Simulation summary

Task: estimate the r²SCAN+rVV10 result for Zr12P13Se11 [Pmm2].
Answer: volume per atom 19.1 Å^3/atom

Q: What does r2SCAN give for Sr3Sn4Se7 [P1]?
A: The density ρ is 5.11 g/cc, the energy above the convex hull of competing phases is 33 meV atom⁻¹ and the crystal binding energy relative to isolated atoms is 3.83 eV per atom.

Q: What does vdW-DF-cx give for BaGeCl4 [C2/c]?
A: The magnetization M is 0.00 μB/atom.

Q: What does r²SCAN+rVV10 give for the (111) facet of MoH2 [Fm-3m]?
A: The vacuum work function is 4.49 eV.

Q: What does r²SCAN+rVV10 give for SrRuP [P4/nmm]?
A: The density ρ is 5.06 g/cc, the energy above the convex hull of competing phases is 25 meV atom⁻¹, the crystal binding energy relative to isolated atoms is 5.00 eV per atom and the electronic DOS g(EF) is 0.57 per eV per atom.

Task: estimate the B3LYP-D3(BJ) energies with OrbMol vibrations in transition-state theory result for tetrakis(methylthio)silane at 250 °C.
Answer: log₁₀ S (selectivity for oxide) -1.49

Task: estimate the r2SCAN result for Ho2RuPt [P4/mmm] (remark: 4f moments left out).
Answer: magnetization M 0.00 μB/atom

Q: What does r2SCAN give for Li2SnO3 [C2/m]?
A: The density ρ is 5.03 g/cc and the crystal binding energy relative to isolated atoms is 4.55 eV per atom.
As measured, Li2SnO3 (β, C2/c) has a density of 4.98 g/cm³ (single crystal, X-ray density, X-ray diffraction).

Task: estimate the r²SCAN+rVV10 result for melilite-type Ca2ZnSi2O7.
Answer: E_f -3.04 eV per atom

Q: What does PBE give for PtBe [Cmcm]?
A: The magnetization M is 0.00 μB/atom.

Task: estimate the r²SCAN+rVV10 result for PbEuTe2 [P4/mmm].
Answer: site magnetic moment (max.) 6.89 Bohr magnetons, magnetization 0.00 T and E(lowest non-FM order) − E(FM) -5 meV per magnetic atom

Q: What does r2SCAN give for the (112) facet of ThCuSb2 [P4/nmm]?
A: The adsorption energy of intact NH3 (r²SCAN) is -1.25 eV.